Calculated properties

HfYbRbF$_7$ (space group Cmcm, No. 63); r2SCAN meta-GGA; electric field gradient V$_{zz}$ at Rb -4.52 ×10²¹ V/m²; Rb-site field-gradient asymmetry parameter 0.55; abs(C$_Q$) for Rb 14.6 MHz; frequency of the uppermost Rb NQR line 7.65 MHz; electric field gradient V$_{zz}$ at Hf -4.95 ×10²¹ V/m²; Hf-site field-gradient asymmetry parameter 0.27
SnTaY (space group P4/nmm, No. 129); r2SCAN meta-GGA; formation energy from the elements -0.47 eV per atom
Sn$_4$Ag$_3$Ca$_2$ (space group Fmmm, No. 69); r2SCAN meta-GGA; Ca 3d projected DOS at the Fermi level (states/eV per Ca atom) 0.43; Ag 4d projected DOS at the Fermi level (states/eV per Ag atom) 0.046; Sn 5s projected DOS at the Fermi level (states/eV per Sn atom) 0.058; Sn 5p projected DOS at the Fermi level (states/eV per Sn atom) 0.41
CuSr$_2$PoO$_6$ (space group I4/m, No. 87); r2SCAN shifted to the HSE06 gap; refractive index n (λ → ∞) 2.92; electronic contribution to the dielectric constant 8.52; real part of the complex refractive index at 589 nm 2.05; zero-frequency electronic birefringence Δn(0) 0.998; birefringence Δn at 589 nm 1.576; direct absorption onset at α = 1 μm⁻¹ 1.32 eV
Sr2Pd9Al16 (space group Immm); r2SCAN meta-GGA; small-sphere absorption in water over the 400–700 nm range 21 μm²/μm³; small-sphere absorption in water over the 700–1350 nm range 4.2 μm²/μm³
GaCa$_{11}$P$_9$ (space group Iba2, No. 45); r2SCAN meta-GGA; average atomic basin volume of calcium from Bader analysis 14.2 Å³; average atomic basin volume of gallium from Bader analysis 15.7 Å³; average atomic basin volume of phosphorus from Bader analysis 34.2 Å³
HgSrTl$_2$Br$_6$ (space group R3, No. 146); HSE06 hybrid DFT; calculated electronic band gap 3.23 eV
AgHfO$_5$As (space group C2/c, No. 15); r2SCAN meta-GGA; As 4p electron count per atom (filled states) 1.2; occupied As 4p band centre relative to the VBM -6.19 eV; O 2p electron count per atom (filled states) 5.0; occupied O 2p band centre relative to the VBM -3.57 eV
C$_2$H$_7$N$_4$SBr (space group P$\bar{1}$, No. 2); r2SCAN+rVV10; average atomic basin volume of carbon from Bader analysis 5.7 Å³; average atomic basin volume of hydrogen from Bader analysis 3.0 Å³; average atomic basin volume of nitrogen from Bader analysis 15.1 Å³; average atomic basin volume of sulfur from Bader analysis 29.8 Å³; average atomic basin volume of bromine from Bader analysis 40.0 Å³
Ru$_4$UB$_4$ (space group I4$_1$/acd, No. 142); r2SCAN meta-GGA; electric field gradient V$_{zz}$ at Ru -4.46 ×10²¹ V/m²; Ru-site field-gradient asymmetry parameter 0.89; abs(C$_Q$) for Ru 49.6 MHz; frequency of the uppermost Ru NQR line 13.4 MHz; electric field gradient V$_{zz}$ at B 0.45 ×10²¹ V/m²; B-site field-gradient asymmetry parameter 0.78
Bi$_3$AmCe$_2$ (space group P$\bar{3}$m1, No. 164); r2SCAN+rVV10; shortest Am–Bi distance 3.25 Å; shortest Ce–Bi distance 3.26 Å
SnInNb$_6$ (space group Amm2, No. 38); r2SCAN meta-GGA; plasma frequency 2.97 eV; root-mean-square Fermi velocity 2.96 ×10⁵ m/s; ρ$_0$ × λ 17.9 ×10⁻¹⁶ Ω m²; ω$_p$,min 2.34 eV; maximum plasma frequency 3.57 eV; product of resistivity and electron mean free path along the most favourable axis 13.0 ×10⁻¹⁶ Ω m²
RhSr$_2$K$_3$O$_6$ (space group C2/m, No. 12); HSE06 hybrid DFT; calculated electronic band gap 1.69 eV
NbTlOCl$_4$ (space group Pbca, No. 61); r2SCAN+rVV10; shortest Nb–O distance 1.76 Å; shortest Nb–Cl distance 2.38 Å; shortest Tl–Cl distance 3.18 Å
IrRh$_4$Mg$_5$ (space group P4/mmm, No. 123); r2SCAN meta-GGA; reflectance at 450 nm 50 %; reflectance at 550 nm 52 %; reflectance at 633 nm 57 %; reflectance at 650 nm 60 %
AlNb$_3$As$_6$O$_{24}$ (space group R3, No. 146); r2SCAN meta-GGA; energy offset between the first and second valence bands 0.00 eV
SnPd$_2$Ba$_2$ (space group C2/c, No. 15); r2SCAN meta-GGA; shortest Pd–Sn distance 2.78 Å; shortest Ba–Pd distance 3.27 Å
InKFr$_2$Cl$_6$ (space group Fm$\bar{3}$m, No. 225); r2SCAN+rVV10; energy offset between the first and second valence bands 0.00 eV
Bi$_2$Hg (space group C2/c, No. 15); r2SCAN+rVV10; DOS(E$_F$) (with SOC) 0.41 per eV per atom
Ag$_2$TeO$_3$ (space group P2$_1$/c, No. 14); r2SCAN meta-GGA; E$_g$ (r2SCAN, no SOC) 2.04 eV
Cs$_2$Po (space group Fm$\bar{3}$m, No. 225); r2SCAN+rVV10 shifted to the HSE06 gap; refractive index n (λ → ∞) 1.97; electronic contribution to the dielectric constant 3.89; real part of the complex refractive index at 589 nm 2.15; direct absorption onset at α = 1 μm⁻¹ 2.61 eV; calculated onset–gap separation (E$_{onset}$ − E$_{gap}$) 0.44 eV; direct absorption onset at α = 10 μm⁻¹ 3.16 eV
FeTi$_6$Si$_2$ (space group P$\bar{6}$2m, No. 189); r2SCAN meta-GGA (remark: metallic, and in good metals electrons carry most of the heat); B/G 1.69; speed of sound (longitudinal) 7.33 km/s; transverse sound velocity 4.22 km/s; v$_m$ 4.69 km/s; Debye temperature θ$_D$ 564 K; lower limit of lattice thermal conductivity 1.4 W/m·K
alpha-Sb$_2$O$_3$; r2SCAN+rVV10; distance to the convex hull 0.0 meV/atom; E$_{coh}$ per atom 4.27 eV per atom; density ρ 5.67 g/cm^3; energy of formation including the spin-orbit interaction -1.431 eV per atom [experiment: density 5.5837 g/cm³ (senarmontite, cubic, 299 K, X-ray density), formation enthalpy -721 kJ/mol (β, cubic); Sb2O3 (phase not stated): cohesive energy 4.14 eV per atom (heats of formation)]
Al$_2$La$_6$C (space group Fm$\bar{3}$m, No. 225); r2SCAN meta-GGA; log-log slope of magnetic moment versus volume 0.72; K 39.6 GPa